LiBiTe2 [R-3m], temperature: 300, bands: hse06, carriers: holes, doping: 19 | r²SCAN's bands fitted to HSE06's (with spin-orbit coupling) | band-gap energy of the bands employed, from HSE06 with spin-orbit coupling (SOC) 0.49 eV
Ag2ZnGeTe4 [Pc], temperature: 900, bands: hse06, carriers: holes, doping: 19 | r²SCAN's bands fitted to HSE06's (with spin-orbit coupling) | band-gap energy of the bands employed, from HSE06 with spin-orbit coupling (SOC) 0.82 eV
Sr2Ge [Fm-3m], temperature: 600, bands: hse06, carriers: electrons, doping: 19 | r²SCAN's bands fitted to HSE06's (with spin-orbit coupling) | band-gap energy of the bands employed, from HSE06 with spin-orbit coupling (SOC) 0.75 eV
MgCd7Te16 [P-4] | r²SCAN's bands fitted to HSE06's (with spin-orbit coupling) | band-gap energy of the bands employed, from HSE06 with spin-orbit coupling (SOC) 1.28 eV
GeSbTe [P3m1], temperature: 300, bands: hse06, carriers: electrons, doping: 19 | r²SCAN's bands fitted to HSE06's (with spin-orbit coupling) | band-gap energy of the bands employed, from HSE06 with spin-orbit coupling (SOC) 0.05 eV
Bi2SeS2 [R3m] | r²SCAN's bands fitted to HSE06's (with spin-orbit coupling) | band-gap energy of the bands employed, from HSE06 with spin-orbit coupling (SOC) 0.39 eV
alpha-gallium nitride | r²SCAN's bands fitted to HSE06's (with spin-orbit coupling) | band-gap energy of the bands employed, from HSE06 with spin-orbit coupling (SOC) 3.19 eV
MgZn4O5 [P3m1] | r²SCAN's bands fitted to HSE06's (with spin-orbit coupling) | band-gap energy of the bands employed, from HSE06 with spin-orbit coupling (SOC) 2.72 eV
MgTe [Fm-3m], temperature: 600, bands: hse06, carriers: electrons, doping: 19 | r²SCAN's bands fitted to HSE06's (with spin-orbit coupling) | band-gap energy of the bands employed, from HSE06 with spin-orbit coupling (SOC) 0.77 eV
Zn2GaSbO6 [R3], temperature: 300, bands: hse06, carriers: electrons, doping: 19 | r²SCAN's bands fitted to HSE06's (with spin-orbit coupling) | band-gap energy of the bands employed, from HSE06 with spin-orbit coupling (SOC) 3.48 eV
HgP2 [Pna21], temperature: 600, bands: hse06, carriers: holes, doping: 19 | r²SCAN's bands fitted to HSE06's (with spin-orbit coupling) | band-gap energy of the bands employed, from HSE06 with spin-orbit coupling (SOC) 1.95 eV
Y2Mo4O15 [P2_1/c] | r²SCAN's bands fitted to HSE06's (with spin-orbit coupling) | band-gap energy of the bands employed, from HSE06 with spin-orbit coupling (SOC) 4.80 eV
Zn2Sb3As [P4_1], temperature: 900, bands: hse06, carriers: electrons, doping: 19 | r²SCAN's bands fitted to HSE06's (with spin-orbit coupling) | band-gap energy of the bands employed, from HSE06 with spin-orbit coupling (SOC) 0.73 eV
Ag2In2Te3S [C2] | r²SCAN's bands fitted to HSE06's (with spin-orbit coupling) | band-gap energy of the bands employed, from HSE06 with spin-orbit coupling (SOC) 0.94 eV
LiMoO2 [P-1] | r²SCAN's bands fitted to HSE06's (with spin-orbit coupling) | band-gap energy of the bands employed, from HSE06 with spin-orbit coupling (SOC) 1.81 eV
CsBaBiUO7 [Imma], temperature: 900, bands: hse06, carriers: electrons, doping: 19 | r²SCAN's bands fitted to HSE06's (with spin-orbit coupling) | band-gap energy of the bands employed, from HSE06 with spin-orbit coupling (SOC) 2.44 eV